With r²SCAN+rVV10, we obtain for SiH4 adsorbed on chlorinated α-Al2O3(0001), with 5.1 terminal Cl and 5.1 bridging OH per nm² (molecular adsorption, coverage 0.73 nm⁻²) (remark: not checked against measurements) an E_ads (negative for stable adsorption) of -0.19 eV.
Calculations on C2H2 on the Mo/Si-terminated (110) surface of tetragonal MoSi2 with RPBE//rev-vdW-DF2 (remark: the same calculation in rev-vdW-DF2 missed its lab check) yield an adsorption energy (negative values indicate binding) of -2.40 eV and a formation energy (reference species: CH4(g), H2(g)) of 2.13 eV.
With optB88-vdW//rev-vdW-DF2, we obtain for Rh(acac)(cod) adsorbed on Rh(111) precovered with 10.2 Si per nm² (1.57 nm² cell, acac: acetylacetonate, cod: 1,5-cyclooctadiene) (remark: the same calculation in rev-vdW-DF2 missed its lab check on clean surfaces; a bond is so stretched that an adsorbate may be little more than its pieces; an adsorbed state may be short-lived) an adsorption energy (negative values indicate binding) of -3.80 eV.
With ωB97M-V//r²SCAN+rVV10, we obtain for pyridine adsorbed on chlorinated monoclinic HfO2(-111), with 2.3 terminal Cl and 6.9 bridging Cl per nm² (molecular adsorption, coverage 0.76 nm⁻²) (remark: not checked against measurements) an E_ads (negative for stable adsorption) of -0.53 eV.
Calculations on 3-hexyne adsorbed on diamond(100)-(2×1), with one H on each dimer atom (molecular adsorption, coverage 0.99 nm⁻²) with RPBE-D3//r²SCAN+rVV10 (remark: not checked against measurements) yield an E_ads (negative for stable adsorption) of -0.52 eV.
Calculations on Pt(MeCp)Me3 adsorbed on bare Co(0001) (molecular adsorption, coverage 1.19 nm⁻²) with vdW-DF2 (remark: the same calculation in r2SCAN+rVV10 missed its lab check; at best metastable, as a reacted form is lower in r2SCAN+rVV10) yield an E_ads (negative for stable adsorption) of -0.60 eV.
With rev-vdW-DF2//r²SCAN+rVV10, we obtain for Hf(NEt2)4 adsorbed on Si(100)-(2×1), with one H on each dimer atom (molecular adsorption, coverage 0.42 nm⁻²) (remark: not checked against measurements) an E_ads (negative for stable adsorption) of -0.77 eV.
With HSE06-D3//r²SCAN+rVV10, we obtain for CH2 adsorbed on α-quartz SiO2(0001) with 9.7 geminal silanols per nm² (coverage 0.70 per nm², intact) (remark: the same calculation in r2SCAN+rVV10 missed its lab check; at best metastable, as a reacted form is lower in r2SCAN+rVV10) an E_ads (negative for stable adsorption) of -0.88 eV.
Calculations on (3-dimethylaminopropyl)dimethylindium adsorbed on hydroxylated β-Ga2O3(010), with 5.8 terminal OH and 5.8 bridging OH per nm² (molecular adsorption, coverage 0.73 nm⁻²) with HSE06-D3//r²SCAN+rVV10 (remark: not checked against measurements; partly dissociated, with a bond stretched by over 18%; a bond of the surface opens) yield an E_ads (negative for stable adsorption) of -1.57 eV.
With optB88-vdW//rev-vdW-DF2, we obtain for SiCl3I bound to the Si-terminated (210) face of TiSi (unit cell with b < c < a) (remark: the same calculation in rev-vdW-DF2 missed its lab check) an adsorption energy (negative values indicate binding) of -0.93 eV and a formation energy ΔEf with respect to gaseous HCl, SiH4, HI and H2 of -4.03 eV.
Calculations on YCp3 adsorbed on bare Cu(111) (molecular adsorption, coverage 1.14 nm⁻²) with rev-vdW-DF2 (remark: the same calculation in r2SCAN+rVV10 missed its lab check) yield an E_ads (negative for stable adsorption) of -0.82 eV.
With ωB97M-V//r²SCAN+rVV10, we obtain for C2H6 on Si0.5Ge0.5(100) with mixed Si–Ge dimers, OH on the Si end and H on the Ge end, on alternate sides of the row (molecular adsorption, coverage 0.82 nm⁻²) (remark: not checked against measurements; one random arrangement of the alloy) an E_ads (negative for stable adsorption) of -0.25 eV.
With optB88-vdW//rev-vdW-DF2, we obtain for cod adsorbed on Al-terminated θ-CuAl2(001) (cod: 1,5-cyclooctadiene) (remark: the same calculation in rev-vdW-DF2 missed its lab check) an adsorption energy (negative values indicate binding) of -1.37 eV and a formation energy (reference species: CH4(g), H2(g)) of 6.75 eV.
Calculations on (benzene)(1,3-cyclohexadiene)ruthenium adsorbed on TiN(111), with a full layer of O in the places of the next N (molecular adsorption, coverage 1.08 nm⁻²) with vdW-DF2 (remark: not checked against measurements; an idealized termination; a bond of the surface opens) yield an E_ads (negative for stable adsorption) of -1.25 eV.
Calculations on SnCl4 adsorbed at the hydroxylated (001) surface of anatase TiO2, with a terminal OH density of 4.7 nm⁻² (molecular adsorption, coverage 0.78 nm⁻²) with ωB97M-V//r²SCAN+rVV10 (remark: not checked against measurements; the real surface's reconstruction is left out) yield an E_ads (negative for stable adsorption) of -0.80 eV.
With optB88-vdW//rev-vdW-DF2, we obtain for the Si-terminated C49-TiSi2(021) slab (cell edges a < c < b) with adsorbed N2 (remark: the same calculation in rev-vdW-DF2 missed its lab check) an adsorption energy (negative values indicate binding) of -0.33 eV and a formation energy (reference species: NH3(g), H2(g)) of 1.21 eV.
With ωB97M-V//r²SCAN+rVV10, we obtain for tBuCOOH adsorbed on β-Si3N4(0001) with 6.0 F and 6.0 NH per nm² (molecular adsorption, coverage 0.67 nm⁻²) (remark: not checked against measurements) an E_ads (negative for stable adsorption) of -0.83 eV.
Calculations on CH4 adsorbed on Al-terminated γ-TiAl(110) with optB88-vdW//rev-vdW-DF2 (remark: the same calculation in rev-vdW-DF2 missed its lab check) yield an adsorption energy (negative values indicate binding) of -0.14 eV.
With vdW-DF2, we obtain for adsorbed CHF3 on bare Ir(111) (molecular adsorption, coverage 0.98 nm⁻²) (remark: the same calculation in r2SCAN+rVV10 missed its lab check) an E_ads (negative for stable adsorption) of -0.19 eV.
Calculations on Ru(chd)(CO)3 adsorbed on Ru(10-11) (chd: 1,3-cyclohexadiene) with RPBE//rev-vdW-DF2 (remark: the same calculation in rev-vdW-DF2 missed its lab check; some starts fell apart, so it may be short-lived) yield an adsorption energy (negative values indicate binding) of -1.57 eV and a ΔEf [Ru(s), CH4(g), H2O(g), H2(g) reference] of 11.41 eV.
With rev-vdW-DF2//r²SCAN+rVV10, we obtain for Hf(NMe2)4 adsorbed on Ge(100)-(2×1), with one OH and one H on each dimer, and every OH on the same side of the row (molecular adsorption, coverage 0.78 nm⁻²) (remark: not checked against measurements; at best metastable, as a reacted form is lower in r2SCAN+rVV10) an E_ads (negative for stable adsorption) of -1.11 eV.
Calculations on SiCl4 on the hydroxylated (0001) surface of hexagonal La2O3 carrying 10.0 OH groups per nm² (molecular adsorption, coverage 0.83 nm⁻²) with RPA+rSE@PBEsol//r²SCAN+rVV10 (remark: not checked against measurements; one of several forms of this termination; the surface is metastable, as it has a lower form; at best metastable, as a reacted form is lower in r2SCAN+rVV10; a bond of the surface opens) yield an E_ads (negative for stable adsorption) of -2.38 eV.
Calculations on NH3 on an a-Ta2O5 surface with an OH density of 4.7 nm⁻² (molecular adsorption, coverage 0.79 nm⁻²) with ωB97M-V//r²SCAN+rVV10 (remark: not checked against measurements; one small patch, and a learned potential made the glass; the surface is metastable, as it has a lower form) yield an E_ads (negative for stable adsorption) of -1.13 eV.
With r²SCAN+rVV10//rev-vdW-DF2, we obtain for MoOCl2 on O-precovered Mo(110) (6.2 O/nm²) (1.12 nm² of surface per periodic cell) (remark: the same calculation in rev-vdW-DF2 missed its lab check on clean surfaces; the layer rearranges into a higher form than its reference, and a lower one may exist; an adsorbed state may be short-lived) an adsorption energy (negative values indicate binding) of -4.06 eV and a change in adsorbate binding energy from the clean surface (positive = weakened, negative = strengthened) of 1.19 eV.
Calculations on clean monoclinic ZrO2(-111) substrate after H2S adsorption (molecular adsorption, coverage 0.75 nm⁻²) with RPBE-D3//r²SCAN+rVV10 (remark: not checked against measurements; at best metastable, as a reacted form is lower in r2SCAN+rVV10) yield an E_ads (negative for stable adsorption) of -0.67 eV.
Calculations on SiF2I2 on the silicon-terminated PtSi(011) surface, Miller index referred to axes b < a < c with rev-vdW-DF2 (remark: this method missed its lab check) yield an adsorption energy (negative values indicate binding) of -0.48 eV and a formation energy ΔEf with respect to gaseous HF, SiH4, HI and H2 of -4.24 eV.
Calculations on HfCl4 adsorbed on a bare AlN(10-10) slab (molecular adsorption, coverage 1.08 nm⁻²) with RPBE-D3//r²SCAN+rVV10 (remark: not checked against measurements) yield an E_ads (negative for stable adsorption) of -4.64 eV.
Calculations on AlH2I adsorbed on the Al/Rh-terminated RhAl(110) surface with RPBE//rev-vdW-DF2 (remark: the same calculation in rev-vdW-DF2 missed its lab check; a bond is so stretched that an adsorbate may be little more than its pieces; some starts fell apart, so it may be short-lived) yield an adsorption energy (negative values indicate binding) of -2.61 eV and an E_form (ref. Al(s), HI(g), H2(g)) of -2.73 eV.
With r²SCAN+rVV10, we obtain for adsorbed SF6 on a hydroxylated rutile SnO2(110) slab with 4.7 terminal OH and 4.7 bridging OH per square nanometre (molecular adsorption, coverage 0.78 nm⁻²) (remark: not checked against measurements; depends on the slab's thickness) an E_ads (negative for stable adsorption) of -0.31 eV.
With r²SCAN+rVV10//rev-vdW-DF2, we obtain for Si2Cl6 adsorbed on Si-terminated CoSi2(111) precovered with 2.0 Co(Cp) per nm² (1.49 nm² of surface per periodic cell) (remark: the same calculation in rev-vdW-DF2 missed its lab check on clean surfaces) an adsorption energy (negative values indicate binding) of -0.57 eV.